Calculated properties

Sc3As2Se (100) surface in Immm, 7.6 Å thin film by PBEsol → work function φ 3.81 eV
V2Cr2GaSe8 (110) surface in Imm2, 15.1 Å thin film by vdW-DF-C09 → work function φ 5.02 eV
Sr2PbGe2 (100) surface in Cmmm, 4.0 Å thin film by HSE06 → work function φ 3.52 eV
RuIr4 in I4/m, (100) surface, 9.0 Å film by r2SCAN → work function φ 5.14 eV
Mg4NiAu2 (10-10) surface in R-3m, 6.4 Å thin film by PBEsol → work function φ 3.66 eV
Sn3Se4 in R-3m, sheet, 1 layer by HSE12s (remark: doubtful) → work function φ 5.24 eV
Co4PtNi3 in R3m, (11-20) surface, 3.8 Å film by PBEsol → work function φ 4.73 eV
TiNbMo2 (110) surface in Fm-3m, 6.7 Å thin film by r2SCAN → work function φ 4.68 eV
InSb-IV (110) surface in Cmcm, 8.7 Å thin film by PBEsol (remark: doubtful: the cells may differ in a second way, such as a distortion that only some of them made, so their differences needn't come from the stated change) → work function φ 4.44 eV; vs experiment: InSb (F-43m): work function 4.75 eV (single crystal, (110) face, n-type)
Mg4Au3Ga (110) surface in P4/mmm, 11.6 Å thin film by LDA → work function φ 4.31 eV
Au2CuSn3 (11-20) surface in P6_322, 7.4 Å thin film by r2SCAN → work function φ 4.35 eV
Li, slab model of the (0001) surface, ca. 15 Å thick by r2SCAN → work function φ 3.32 eV
LaYAgZn in F-43m, (110) surface, 12.9 Å film by r2SCAN+SOC → work function φ 3.14 eV
Nb6WPd (100) surface in I4/mmm, 9.2 Å thin film by HSE06 → work function φ 4.33 eV
NiCu2Al (100) surface in I-4m2, 9.1 Å thin film by r2SCAN+rVV10 → work function φ 4.64 eV
Zn3In, slab model of the (001) surface, ca. 8 Å thick by LDA → work function φ 4.53 eV
HfNb2Ga2 in P4/mbm, (100) surface, 10.5 Å film by r2SCAN → work function φ 3.94 eV
BaIrIn2 (110) surface in Cmcm, 8.2 Å thin film by HSEsol+SOC → work function φ 3.82 eV
NiCuS4, substitutional phosphorus on the sulfur site (PS) (site 2 of 2) in a sheet, 1/24 substitution by r2SCAN → work function φ 5.11 eV
LaRhPF (100) surface in P4/nmm, 3.9 Å thin film by r2SCAN+SOC (remark: doubtful) → work function φ 3.64 eV
BaPt2CuGa4 in R-3m, (10-10) surface, 3.7 Å film by r2SCAN → work function φ 4.04 eV
La2Pd6P (0001) surface in R-3m, 22.6 Å thin film by rev-vdW-DF2 → work function φ 4.43 eV
SmNi2B2C (100) surface in I4/mmm, 5.4 Å thin film by PBEsol → work function φ 3.86 eV
Nb4Mo (110) surface in I4/m, 5.1 Å thin film by PBEsol → work function φ 3.99 eV